Calculations on CdZn₃Se₂Te₂ (space group Pm) (+2.4% (001) biaxial strain, out-of-plane dimension fixed) with PBEsol yield a ΔE vs. the undeformed cell of 10.18 meV/atom and an avg. in-plane stress (+ = tension) of 2.611 GPa. With vdW-DF-cx, we obtain for LiCuZr₄Sb₆ (space group I4̄2m) (-2% [110] uniaxial strain) (remark: doubtful) a ΔE vs. the undeformed cell of 2.018 meV/atom. Calculations on a two-dimensional crystal of tungsten(IV) sulfide (WS₂) (in-plane uniaxial ε = +2%, ⊥ shortest lattice translation) with r2SCAN yield a ΔE vs. the undeformed cell of 4.995 meV/atom and an in-plane uniaxial stress (+ tensile, − compressive) of 2.794 N/m. Calculations on Mo₃SnS₅Se₃ (space group P3m1) (-3% [112̄0] uniaxial strain) with PBE+D3(BJ) yield a ΔE vs. the undeformed cell of 10.36 meV/atom and a tension-positive uniaxial stress of -5.805 GPa. With PET-OMat-S+D3(BJ) (machine-learned potential), we obtain for Sb₂Se₂Te (space group R3m) (+2% (0001) biaxial strain, out-of-plane dimension fixed) a ΔE vs. the undeformed cell of 5.731 meV/atom and an avg. in-plane stress (+ = tension) of 1.649 GPa. With PET-OMat-S (machine-learned potential), we obtain for CoAuC2Se2 (space group Pc) (-1.5% biaxial strain in the (001) plane, other dimensions held) a ΔE vs. the undeformed cell of 5.783 meV/atom and an avg. in-plane stress (+ = tension) of -4.849 GPa. Calculations on AlCu₂InO₄ (space group P3̄m1) (-2.4% isotropic strain within the (0001) plane) with MACE-MPA-0+D3(BJ) (machine-learned potential) yield a ΔE vs. the undeformed cell of 10.01 meV/atom and an avg. in-plane stress (+ = tension) of -5.888 GPa. With PET-OMat-S (machine-learned potential), we obtain for rhombohedral germanium(II) telluride (+1.6% isotropic strain within the (112̄0) plane) a ΔE vs. the undeformed cell of 2.408 meV/atom and an avg. in-plane stress (+ = tension) of 0.841 GPa. With PET-MAD-S 1.6 (machine-learned potential), we obtain for niobium monophosphide (NbP) (space group I4₁md) (+1% isotropic strain within the (100) plane) a ΔE vs. the undeformed cell of 2.819 meV/atom and an avg. in-plane stress (+ = tension) of 2.782 GPa. With PBEsol, we obtain for ordered Ge₀.₂₅Si₀.₇₅O₂ (space group Immm) (-1.5% [010] uniaxial strain) (remark: doubtful) a ΔE vs. the undeformed cell of 3.175 meV/atom. Calculations on MgZn2O3 (space group Cm) (+2% uniaxial strain along [010], other dimensions held) with MACE-MPA-0 (machine-learned potential) yield a ΔE vs. the undeformed cell of 2.835 meV/atom and a tension-positive uniaxial stress of 3.605 GPa. Calculations on CdNiO2 (space group R-3m) (-1.2% biaxial strain in the (0001) plane) with PET-OMat-S (machine-learned potential) yield a ΔE vs. the undeformed cell of 2.769 meV/atom and an avg. in-plane stress (+ = tension) of -3.245 GPa. Calculations on Al3GaBi4 (space group P-43m) (-1% biaxial strain in the (001) plane) with PBEsol yield a ΔE vs. the undeformed cell of 1.156 meV/atom and an avg. in-plane stress (+ = tension) of -0.592 GPa. With MACE-MPA-0 (machine-learned potential), we obtain for Mo₂Ru₃Ag₃ (space group Amm2) (under +5.4% shear between [001] and [010]) a ΔE vs. the undeformed cell of 5.375 meV/atom and a τ of 2.126 GPa. Calculations on Mg2ZnO3 (space group P-3m1) (+1.6% uniaxial strain along [1-100]) with MACE-MPA-0 (machine-learned potential) yield a ΔE vs. the undeformed cell of 1.793 meV/atom and a tension-positive uniaxial stress of 3.606 GPa. Calculations on a two-dimensional crystal of PbSnNF (under an in-plane biaxial strain of +1.2%) with PET-OMat-S (machine-learned potential) (remark: doubtful: it relaxed to a cell whose proportions differ from the given one's by over 8%) yield a ΔE vs. the undeformed cell of 1.605 meV/atom and a mean in-plane 2D stress (positive = tensile) of 0.555 N/m. With EAM (force field), we obtain for TaWCo₆ (space group P6̄m2) (+2% (101̄0) biaxial strain, out-of-plane dimension fixed) a ΔE vs. the undeformed cell of 9.273 meV/atom and an avg. in-plane stress (+ = tension) of 5.784 GPa. With rev-vdW-DF2, we obtain for MoSSe (space group P3̄m1) (-4.5% isotropic strain within the (0001) plane) a ΔE vs. the undeformed cell of 64.31 meV/atom and an avg. in-plane stress (+ = tension) of -12.55 GPa. Calculations on MnFe₂ (space group C2/m) (-0.8% isotropic strain within the (010) plane) with MEAM (force field) yield a ΔE vs. the undeformed cell of 0.590 meV/atom and an avg. in-plane stress (+ = tension) of -0.985 GPa. With Stillinger-Weber (force field), we obtain for Cd₂Zn₂S₃Se (space group P3m1) (+1% isotropic strain within the (0001) plane) a ΔE vs. the undeformed cell of 2.005 meV/atom and an avg. in-plane stress (+ = tension) of 1.395 GPa. Calculations on Y2Sc2Al3N7 (space group R-3m) (+1.2% biaxial strain in the (0001) plane) with PET-OMat-S (machine-learned potential) yield a ΔE vs. the undeformed cell of 4.246 meV/atom and an avg. in-plane stress (+ = tension) of 5.111 GPa. Calculations on Ga₂AlP₃ (space group I4̄m2) (+1.5% (001) biaxial strain, out-of-plane dimension fixed) with GFN1-xTB (tight binding) yield a ΔE vs. the undeformed cell of 4.677 meV/atom and an avg. in-plane stress (+ = tension) of 2.193 GPa. Calculations on CuPt-ordered Ga₀.₅Al₀.₅As (+3% strain along [11̄00], no Poisson relaxation) with PBE+D3(BJ) yield a ΔE vs. the undeformed cell of 8.211 meV/atom and a tension-positive uniaxial stress of 3.772 GPa. With MACE-MPA-0 (machine-learned potential), we obtain for Ti2NbN3 (space group C2/m) (-1% biaxial strain in the (001) plane) a ΔE vs. the undeformed cell of 2.361 meV/atom and an avg. in-plane stress (+ = tension) of -3.838 GPa.